{"compound": "C4PbSi3", "space_group": "P3m1, #156", "method": "revTPSS", "average volume per atom [Å^3/atom]": 12.1}
{"compound": "LiAuF6 (lithium hexafluoroaurate)", "space_group": "R-3, #148", "system": "biaxially strained by +1.6% in the (0001) plane", "method": "LDA", "calculated band gap [eV]": 2.06}
{"compound": "GaInSSe", "space_group": "P3m1, #156", "system": "biaxially strained by -3% in the (0001) plane", "method": "LDA", "calculated minimum direct energy gap [eV]": 1.000}
{"compound": "Ge7Si2Sn", "space_group": "R3m, #160", "method": "PET-MAD-S 1.6 (machine-learned potential)", "B_0 [GPa]": 63}
{"compound": "Be3SSe5Zn3", "space_group": "P3m1, #156", "method": "RPBE", "conduction-band effective mass [m_e]": 0.22}
{"compound": "C5Zr6", "space_group": "C2/m, #12", "method": "rSCAN", "density of states within about 0.4 eV of the Fermi energy [states/eV per atom]": 0.253}
{"compound": "STeZn2", "space_group": "P3m1, #156", "method": "PBEsol", "average volume per atom [Å^3/atom]": 23.5}
{"compound": "CoPW", "space_group": "Pnma, #62", "system": "biaxially strained by -2.4% in the (001) plane", "method": "PBE", "lattice parameter along the a axis [Å]": 5.651, "unit-cell edge length b [Å]": 3.668, "c [Å]": 6.900, "D_calc [g/cm3]": 12.71, "mean NN distance [Å]": 2.239, "distance from cobalt to the closest atom in its first coordination shell [Å]": 2.155}
{"compound": "AgMo", "space_group": "Pm-3m, #221", "method": "PET-OMat-S (machine-learned potential)", "remark": "without LO-TO splitting", "ω_max(Γ) [cm-1]": 166}
{"compound": "Ge4S3Se", "system": "sheet", "method": "r2SCAN+rVV10", "E_vac − E_VBM [eV]": 4.75}
{"compound": "SSeW", "space_group": "Cm, #8", "system": "biaxially strained by -1.6% in the (100) plane", "method": "GFN1-xTB (tight binding)", "hole effective mass m_h* harmonically averaged over directions [m_e]": 0.833, "E(ε) − E(0) [meV/atom]": 6.415, "mean in-plane stress σ_∥ (positive = tensile) [GPa]": -3.703}
{"compound": "YCl3", "system": "sheet", "method": "LDA (VWN)", "conduction-band effective mass [m_e]": 2.39}
{"compound": "Al2PdZn", "space_group": "Fm-3m, #225", "method": "PET-OMAD-S (machine-learned potential)", "average volume per atom [Å^3/atom]": 14.4}
{"compound": "N8Si3Zr3", "space_group": "R3, #146", "method": "r²SCAN", "conduction-band effective mass [m_e]": 0.99}
{"compound": "NbS5Ta", "space_group": "Imma, #74", "system": "at 1.5 gigapascals", "method": "PBE", "remark": "doubtful: the average over energy may be far from the value at the Fermi level itself, and can even change the other way", "density of states within about 0.4 eV of the Fermi energy [states/eV per atom]": 0.419}
{"compound": "BiI6Sb", "system": "atomically thin sheet, uniaxial ε = +2% along the shortest lattice translation", "method": "revPBE", "calculated minimum direct energy gap [eV]": 2.399}
{"compound": "SiC", "space_group": "P-6m2", "method": "optB88-vdW", "remark": "doubtful: it includes the strain energy of another functional's geometry", "ΔE_f [eV atom⁻¹]": 1.17, "measured": "SiC (phase not stated): formation enthalpy -65.3 kJ/mol (298 K, marked uncertain)"}
{"compound": "CdMgS2", "space_group": "P-6m2, #187", "method": "rev-vdW-DF2", "average volume per atom [Å^3/atom]": 26.6}
{"compound": "MgZnO2", "space_group": "R-3m", "method": "PBE", "ΔE (vs. C2/m phase) [meV/atom]": 3.26}
{"compound": "zinc-blende aluminum nitride", "method": "PBE", "total energy per atom referenced to the wurtzite (B4) structure [meV/atom]": 21.44}
{"compound": "Zr2Nb3N5", "space_group": "R-3m", "method": "r2SCAN+D3(BJ)-ATM", "remark": "doubtful: it includes the strain energy of another functional's geometry", "ΔE_f [eV atom⁻¹]": -1.50}
{"compound": "N3VZr2", "space_group": "I4/mmm, #139", "method": "MACE-MPA-0 (machine-learned potential)", "lowest Γ-point phonon frequency excluding acoustic modes (imaginary reported as negative) [cm-1]": 112.9}
{"compound": "cubic calcium fluoride", "system": "biaxially strained by -0.5% in the (111) plane", "method": "HSE06@PBE", "calculated band gap [eV]": 9.86, "measured": "unstrained CaF2 (Fm-3m): band gap 11.8 eV"}
{"compound": "rock-salt hafnium carbide", "system": "ε_biax = +3% in the (110) plane, all other strains zero", "method": "PBE", "density of states within about 0.2 eV of the Fermi energy [states/eV per atom]": 0.144, "E(ε) − E(0) [meV/atom]": 37.73, "mean in-plane stress σ_∥ (positive = tensile) [GPa]": 15.61}